Calculated properties

PBEsol on HSE06 geometries run on 4H-silicon carbide, vanadium substitutional on Si, 4H polytype, charge 0, spin 1/2, on the quasi-cubic site of Si, about Cs symmetry (remark: a mean over unlike nuclei or directions; not a gapped ground state in this method) finished: net spin on all the C atoms = -0.01 electrons, net spin on all the Si atoms = 0.09 electrons, net spin on all the V atoms = 0.92 electrons
DD-PBE0 on HSE06 geometries run on HfZrO4 in Pc, C on O's site next to C on O's site, polar orthorhombic phase, Hf and Zr in alternate (001) planes, charge +1, spin 1/2, on the O site with 2 Hf and 2 Zr at a mean 2.19 Å and the O site with 2 Hf and 2 Zr at a mean 2.19 Å, about C1 symmetry (remark: this charge is never the stable one) finished: net spin on all the C atoms = 0.51 electrons, net spin on all the Hf atoms = 0.03 electrons, net spin on all the O atoms = 0.19 electrons, net spin on all the Zr atoms = 0.27 electrons